Calculations on an O atom (bonded to 3 Ga; to 4 Ga without the defect; 3.81 Å from the defect) at an O vacancy holding two H (charge 0; as two H on metals; the missing O was bonded to 2 Ga and 1 Zn; nearest metals Ga at 1.8 Å, Ga at 2.4 Å, Zn at 2.6 Å, Ga at 3.0 Å and Ga at 3.6 Å) in non-crystalline In–Ga–Zn oxide with [In]:[Ga]:[Zn] = 1:4:1 with LAK on r²SCAN geometries (remark: such values missed their lab check; a learned potential made the glass; includes a lasting rearrangement of the glass) yield a ¹⁷O QCC (C_Q) of 4.93 MHz. With HSE06 on r²SCAN geometries, we obtain for an O atom (bonded to 1 In, 1 Ga and 2 Zn; 2.36 Å from the defect) at an O vacancy holding two H (charge +2; as one H on metal and a hydroxyl; the missing O was bonded to 3 In and 1 Zn; nearest metals In at 2.1 Å, In at 2.1 Å, Zn at 2.5 Å, In at 2.6 Å and Zn at 3.2 Å) in amorphous In-Ga-Zn oxide (In:Ga:Zn = 2:1:3) (remark: such values missed their lab check; a learned potential made the glass) a ¹⁷O QCC (C_Q) of 2.45 MHz. Calculations on an O atom (bonded to 3 Ga; 2.49 Å from the defect) at interstitial H (charge -1; as a hydroxyl; nearest metals Zn at 2.5 Å, Ga at 2.5 Å, Ga at 2.5 Å, Ga at 2.6 Å and Ga at 2.8 Å) in Ga-Zn-O in the amorphous phase (Ga:Zn at. ratio 5:1) with LAK on r²SCAN geometries (remark: such values missed their lab check; a learned potential made the glass; metals trap two of the electrons; includes a lasting rearrangement of the glass) yield a ¹⁷O QCC (C_Q) of 3.60 MHz. Calculations on an O atom (neighbours Zn at 1.91 Å (which has 4 O), Zn at 1.99 Å (4 O), In at 2.09 Å (5 O), Zn at 2.13 Å (6 O); 3.18 Å from the defect) at an O vacancy holding one H (charge +1; as H on metal; the missing O was bonded to 1 In and 3 Zn; nearest metals Zn at 2.0 Å, In at 2.2 Å, Zn at 2.3 Å, In at 3.0 Å and Zn at 3.1 Å) in In-Zn-O in the amorphous phase (In:Zn at. ratio 1:1) with LAK on r²SCAN geometries (remark: such values missed their lab check; a learned potential made the glass; includes a lasting rearrangement of the glass; the sign means little, as η is near 1) yield a ¹⁷O QCC (C_Q) of 1.58 MHz and an EFG asymmetry parameter η of 0.87. With LAK on r²SCAN geometries, we obtain for an O atom (bonded to 2 Ga and 1 Zn; 3.26 Å from the defect) at interstitial H (charge +1; as a hydroxyl; nearest metals Zn at 2.4 Å, Ga at 2.4 Å, Ga at 2.5 Å, Zn at 2.6 Å and Ga at 2.7 Å) in Ga-Zn-O in the amorphous phase (Ga:Zn at. ratio 2:1) (remark: such values missed their lab check; a learned potential made the glass) a ¹⁷O QCC (C_Q) of 5.59 MHz. Calculations on an O atom (bonded to 2 In and 1 Zn; to 3 In and 1 Zn without the defect; 3.34 Å from the defect) at an O vacancy (charge +2; the missing O was bonded to 2 In and 1 Zn; nearest metals In at 2.4 Å, Zn at 2.5 Å, In at 2.6 Å, In at 3.3 Å and In at 3.6 Å) in amorphous In-Ga-Zn oxide (In:Ga:Zn = 10:1:1) with LAK on r²SCAN geometries (remark: such values missed their lab check; a learned potential made the glass; the structure isn't a minimum in HSE06; includes a lasting rearrangement of the glass) yield a ¹⁷O QCC (C_Q) of 3.46 MHz. Calculations on an O atom (bonded to 2 In and 2 Zn; 3.81 Å from the defect) at interstitial H (charge +1; as a hydroxyl; nearest metals Zn at 2.4 Å, Zn at 2.4 Å, Zn at 2.6 Å, In at 2.6 Å and In at 2.9 Å) in In-Zn-O in the amorphous phase (In:Zn at. ratio 1:3) with LAK on r²SCAN geometries (remark: such values missed their lab check; a learned potential made the glass; the sign means little, as η is near 1) yield a ¹⁷O QCC (C_Q) of -1.78 MHz. With LAK on r²SCAN geometries, we obtain for an O atom (bonded to 3 Ga at 1.83 to 1.96 Å) in non-crystalline In–Ga–Zn oxide with [In]:[Ga]:[Zn] = 1:3:2 (pristine structure from quench run 8) (remark: such values missed their lab check; a learned potential made the glass) a ¹⁷O QCC (C_Q) of -3.28 MHz. Calculations on an O atom (bonded to 1 In and 2 Ga; 3.66 Å from the defect) at an O vacancy (charge 0; the missing O was bonded to 4 In; nearest metals In at 1.8 Å, In at 2.0 Å, In at 2.4 Å, In at 2.6 Å and In at 3.3 Å) in amorphous In-Ga oxide (In:Ga = 3:1) with DFT-r2SCAN (remark: such values missed their lab check; a learned potential made the glass; it may ionize in a larger cell) yield a ¹⁷O QCC (C_Q) of 2.90 MHz and an EFG asymmetry parameter η of 0.34. Calculations on an O atom (bonded to 2 Ga and 1 Zn; 2.96 Å from the defect) at an O vacancy with one H 2.2 Å away (charge -1; as H on metal; the missing O was bonded to 1 Ga and 3 Zn; the metals nearest to the vacant site are Ga at 1.5 Å, Zn at 1.7 Å, Zn at 1.8 Å, Zn at 2.0 Å and Ga at 3.3 Å) in Ga-Zn-O in the amorphous phase (Ga:Zn at. ratio 1:1) with HSE06 on r²SCAN geometries (remark: such values missed their lab check; a learned potential made the glass; metals trap two of the electrons; the sign means little, as η is near 1) yield a ¹⁷O QCC (C_Q) of 5.01 MHz. Calculations on an O atom (bonded to 1 In and 2 Ga; 3.88 Å from the defect) at an O vacancy (charge +2; the missing O was bonded to 4 In; nearest metals In at 2.0 Å, In at 2.3 Å, In at 2.3 Å, In at 2.4 Å and Ga at 3.8 Å) in amorphous In-Ga-Zn oxide (In:Ga:Zn = 2:3:1) with DFT-r2SCAN (remark: such values missed their lab check; a learned potential made the glass; includes a lasting rearrangement of the glass) yield a ¹⁷O QCC (C_Q) of 5.43 MHz and an EFG asymmetry parameter η of 0.20. With DFT-r2SCAN, we obtain for an O atom (bonded to 2 In and 1 Ga; 3.74 Å from the defect) at an O vacancy holding one H (charge -1; as H on metal; the missing O was bonded to 3 In; nearest metals In at 1.9 Å, In at 2.0 Å, In at 2.4 Å, In at 3.0 Å and Ga at 3.5 Å) in non-crystalline In–Ga–Zn oxide with [In]:[Ga]:[Zn] = 3:2:1 (remark: such values missed their lab check; a learned potential made the glass; metals trap two of the electrons, and in HSE06 such forms are almost never as stable as charge +1; the sign means little, as η is near 1) a ¹⁷O QCC (C_Q) of 5.42 MHz and an EFG asymmetry parameter η of 0.92. With LAK on r²SCAN geometries, we obtain for an O atom (bonded to 1 In and 2 Ga at 1.81 to 2.30 Å) in amorphous In-Ga-Zn oxide (In:Ga:Zn = 1:2:1) (defect-free, quenched sample 6) (remark: such values missed their lab check; a learned potential made the glass) a ¹⁷O QCC (C_Q) of 4.79 MHz. Calculations on an O atom (bonded to 1 In, 1 Ga and 1 Zn; 2.71 Å from the defect) at an O vacancy (charge +2; the missing O was bonded to 2 Ga and 1 Zn; nearest metals Ga at 1.8 Å, Zn at 1.9 Å, Ga at 2.7 Å, Ga at 2.7 Å and Ga at 3.4 Å) in non-crystalline In–Ga–Zn oxide with [In]:[Ga]:[Zn] = 2:1:1 with LAK on r²SCAN geometries (remark: such values missed their lab check; a learned potential made the glass) yield a ¹⁷O QCC (C_Q) of 4.59 MHz. With LAK on r²SCAN geometries, we obtain for an O atom (bonded to 2 In and 2 Zn at 1.93 to 2.24 Å) in In-Zn-O in the amorphous phase (In:Zn at. ratio 1:5) (pristine structure from quench run 4) (remark: such values missed their lab check; a learned potential made the glass; the sign means little, as η is near 1) a ¹⁷O QCC (C_Q) of -2.94 MHz. Calculations on an O atom (neighbours Zn at 1.84 Å (which has 4 O), Ga at 1.87 Å (4 O), In at 2.16 Å (6 O); 2.16 Å from the defect) at an O vacancy (charge +2; the missing O was bonded to 1 In, 1 Ga and 1 Zn; nearest metals In at 2.1 Å, Ga at 2.1 Å, Zn at 2.4 Å, In at 3.2 Å and Ga at 3.3 Å) in non-crystalline In–Ga–Zn oxide with [In]:[Ga]:[Zn] = 3:1:1 with DFT-r2SCAN (remark: such values missed their lab check; a learned potential made the glass) yield a ¹⁷O QCC (C_Q) of 3.98 MHz and an EFG asymmetry parameter η of 0.70. Calculations on an O atom (bonded to 1 In and 2 Ga at 1.84 to 2.14 Å) in amorphous In-Ga-Zn oxide (In:Ga:Zn = 1:3:6) (defect-free, quenched sample 6) with LAK on r²SCAN geometries (remark: such values missed their lab check; a learned potential made the glass) yield a ¹⁷O QCC (C_Q) of 4.84 MHz. With r²SCAN with semicore states, we obtain for an O atom (bonded to 2 In and 1 Ga at 1.83 to 2.26 Å) in In-Ga-O in the amorphous phase (In:Ga at. ratio 2:1) (pristine structure from quench run 7) (remark: such values missed their lab check; a learned potential made the glass) a ¹⁷O QCC (C_Q) of 4.05 MHz. Calculations on an O atom (bonded to 1 In and 3 Ga; 2.82 Å from the defect) at an O vacancy holding one H (charge +1; as H on metal; the missing O was bonded to 3 Ga; nearest metals Ga at 2.0 Å, Ga at 2.1 Å, Ga at 2.2 Å, In at 3.5 Å and In at 3.7 Å) in amorphous In-Ga oxide (In:Ga = 1:5) with LAK on r²SCAN geometries (remark: such values missed their lab check; a learned potential made the glass; the sign means little, as η is near 1) yield a ¹⁷O QCC (C_Q) of -2.57 MHz. With LAK on r²SCAN geometries, we obtain for an O atom (neighbours In at 2.02 Å (which has 5 O), In at 2.13 Å (5 O), In at 2.15 Å (5 O); 3.08 Å from the defect) at interstitial H (charge -1; as H on metal; nearest metals Zn at 1.8 Å, In at 1.8 Å, Zn at 3.2 Å, Ga at 3.4 Å and Ga at 3.7 Å) in non-crystalline In–Ga–Zn oxide with [In]:[Ga]:[Zn] = 4:1:1 (remark: such values missed their lab check; a learned potential made the glass; usually not the lowest form at this charge; includes a lasting rearrangement of the glass) a ¹⁷O QCC (C_Q) of 5.14 MHz and an EFG asymmetry parameter η of 0.38. Calculations on an O atom (bonded to 3 In and 1 Zn; 3.02 Å from the defect) at an O vacancy (charge +2; the missing O was bonded to 3 In and 1 Zn; nearest metals In at 2.3 Å, In at 2.5 Å, In at 2.6 Å, In at 2.8 Å and Zn at 2.9 Å) in In-Zn-O in the amorphous phase (In:Zn at. ratio 2:1) with HSE06 on r²SCAN geometries (remark: such values missed their lab check; a learned potential made the glass; includes a lasting rearrangement of the glass) yield a ¹⁷O QCC (C_Q) of -1.67 MHz. With r²SCAN with semicore states, we obtain for an O atom (bonded to 2 Ga and 1 Zn at 1.80 to 1.96 Å) in Ga-Zn-O in the amorphous phase (Ga:Zn at. ratio 1:2) (pristine structure from quench run 7) (remark: such values missed their lab check; a learned potential made the glass) a ¹⁷O QCC (C_Q) of 5.37 MHz. Calculations on an O atom (bonded to 1 Ga and 3 Zn at 1.89 to 2.06 Å) in Ga-Zn-O in the amorphous phase (Ga:Zn at. ratio 1:5) (pristine structure from quench run 7) with LAK on r²SCAN geometries (remark: such values missed their lab check; a learned potential made the glass; the sign means little, as η is near 1) yield a ¹⁷O QCC (C_Q) of 2.34 MHz. With HSE06 on r²SCAN geometries, we obtain for an O atom (bonded to 4 Zn; 3.35 Å from the defect) at interstitial H (charge +1; as a hydroxyl; nearest metals Zn at 2.4 Å, Zn at 2.4 Å, Zn at 2.5 Å, Zn at 2.7 Å and In at 2.7 Å) in non-crystalline In–Ga–Zn oxide with [In]:[Ga]:[Zn] = 1:1:4 (remark: such values missed their lab check; a learned potential made the glass) a ¹⁷O QCC (C_Q) of 1.44 MHz. With LAK on r²SCAN geometries, we obtain for an O atom (bonded to 3 In and 2 Zn; to 2 In and 2 Zn without the defect; 2.80 Å from the defect) at an O vacancy with one H 3.7 Å away (charge +1; as H on metal; the missing O was bonded to 3 In and 1 Zn; the metals nearest to the vacant site are Zn at 1.6 Å, In at 2.1 Å, In at 2.6 Å, Zn at 3.0 Å and In at 3.0 Å) in non-crystalline In–Ga–Zn oxide with [In]:[Ga]:[Zn] = 5:1:3 (remark: such values missed their lab check; a learned potential made the glass) a ¹⁷O QCC (C_Q) of -1.57 MHz. With DFT-r2SCAN, we obtain for an O atom (bonded to 3 In; 3.36 Å from the defect) at an O vacancy holding one H (charge +1; as H on metal; the missing O was bonded to 3 In and 1 Ga; nearest metals Ga at 1.9 Å, In at 2.3 Å, In at 2.6 Å, In at 2.7 Å and Ga at 3.6 Å) in In-Ga-O in the amorphous phase (In:Ga at. ratio 1:1) (remark: such values missed their lab check; a learned potential made the glass) a ¹⁷O QCC (C_Q) of 4.36 MHz and an EFG asymmetry parameter η of 0.43. Calculations on an O atom (bonded to 2 In and 2 Zn at 1.93 to 2.25 Å) in In-Zn-O in the amorphous phase (In:Zn at. ratio 1:2) (pristine structure from quench run 3) with LAK on r²SCAN geometries (remark: such values missed their lab check; a learned potential made the glass) yield a ¹⁷O QCC (C_Q) of -1.51 MHz. With HSE06 on r²SCAN geometries, we obtain for an O atom (bonded to 3 In and 1 Zn; 2.69 Å from the defect) at interstitial H (charge -1; as a hydroxyl; nearest metals Ga at 2.3 Å, Zn at 2.6 Å, In at 2.7 Å, Ga at 2.8 Å and In at 2.8 Å) in non-crystalline In–Ga–Zn oxide with [In]:[Ga]:[Zn] = 3:1:2 (remark: such values missed their lab check; a learned potential made the glass; it may ionize in a larger cell; metals trap two of the electrons, and in HSE06 such forms are almost never as stable as charge +1) a ¹⁷O QCC (C_Q) of -3.38 MHz. Calculations on an O atom (bonded to 1 In, 1 Ga and 1 Zn; 2.80 Å from the defect) at an O vacancy with one H 2.4 Å away (charge -1; as H on metal; the missing O was bonded to 2 Ga and 1 Zn; the metals nearest to the vacant site are Zn at 1.4 Å, Ga at 1.4 Å, Ga at 2.0 Å, Zn at 3.4 Å and Zn at 3.7 Å) in InGaZnO₄ quenched into the amorphous state at 3 K ps⁻¹ with HSE06 on r²SCAN geometries (remark: such values missed their lab check; a learned potential made the glass; it may ionize in a larger cell; metals trap two of the electrons, and in HSE06 such forms are almost never as stable as charge +1) yield a ¹⁷O QCC (C_Q) of 5.72 MHz. With r²SCAN with semicore states, we obtain for an O atom (bonded to 3 In and 1 Zn at 2.05 to 2.23 Å) (the lower in coupling of 2 such) in In-Zn-O in the amorphous phase (In:Zn at. ratio 5:1) (pristine structure from quench run 7) (remark: such values missed their lab check; a learned potential made the glass) a ¹⁷O QCC (C_Q) of -2.15 MHz.